Computed values

Calculations on the reactant complex of the gas-phase protolysis Sc(MeCp)3 + N2H4 → Sc(NH2NH)(MeCp)2 + MeCpH (singlet; MeCpH: 1-methylcyclopentadiene) with ωB97X-D3(BJ) yield a length of the Sc–C bond that is cleaved in the reaction of 2.43 angstrom, a Mayer bond order of the Sc–C bond broken in the reaction of 0.79, a length of the H–N bond that is cleaved in the reaction of 1.03 angstrom, a Mayer bond order of the H–N bond broken in the reaction of 0.89, a separation of the scandium and nitrogen atoms between which the reaction forms a bond of 2.31 angstrom and a Sc-N Mayer bond order (bond formed by the reaction) of 0.56.